{"compound": "ZrTi2Ba3O9", "space_group": "Cmmm", "system": "(001) biaxial strain, ε∥ = -2.4%, ε⊥ = 0", "method": "PET-OMat-S+D3(BJ) (machine-learned potential)", "energy difference ΔE with respect to the unstrained lattice [meV per atom]": 20.73, "average of the two in-plane principal stresses (tension taken as positive) [GPa]": -10.96}
{"compound": "PtSi2C2Sn", "space_group": "Imm2", "system": "+2% uniaxial strain along [100]", "method": "PET-OMat-S (machine-learned potential)", "energy difference ΔE with respect to the unstrained lattice [meV per atom]": 4.620, "σ (uniaxial, tension positive) [GPa]": 4.978}
{"compound": "Ag", "space_group": "C2/m", "system": "+1.2% biaxial strain parallel to (001)", "method": "CHGNet 0.3.0 (machine-learned potential)", "energy difference ΔE with respect to the unstrained lattice [meV per atom]": 0.914, "average of the two in-plane principal stresses (tension taken as positive) [GPa]": 0.646}
{"compound": "SnRbCsF6", "space_group": "P3m1", "system": "-1% biaxial strain parallel to (10-10)", "method": "LDA", "energy difference ΔE with respect to the unstrained lattice [meV per atom]": 0.692, "average of the two in-plane principal stresses (tension taken as positive) [GPa]": -0.704}
{"compound": "GaAl", "space_group": "P-3m1", "system": "+3.6% biaxial strain in the (0001) plane", "method": "PBE", "remark": "doubtful", "energy difference ΔE with respect to the unstrained lattice [meV per atom]": 13.08}
{"compound": "SnAg2Au", "space_group": "Pmm2", "system": "-1.6% biaxial strain parallel to (010)", "method": "PET-OMAD-S (machine-learned potential)", "energy difference ΔE with respect to the unstrained lattice [meV per atom]": 2.928, "average of the two in-plane principal stresses (tension taken as positive) [GPa]": -1.677}
{"compound": "ordered HfS1.2Se0.8", "space_group": "P3m1", "system": "-1% biaxial strain parallel to (0001)", "method": "SevenNet-0+D3(BJ) (machine-learned potential)", "energy difference ΔE with respect to the unstrained lattice [meV per atom]": 2.010, "average of the two in-plane principal stresses (tension taken as positive) [GPa]": -1.466}
{"compound": "ordered Si2.5Ge0.5Sb4", "space_group": "Pm", "system": "+3% [100] uniaxial strain, lateral dimensions fixed", "method": "MACE-MPA-0 (machine-learned potential)", "energy difference ΔE with respect to the unstrained lattice [meV per atom]": 2.756, "σ (uniaxial, tension positive) [GPa]": 0.869}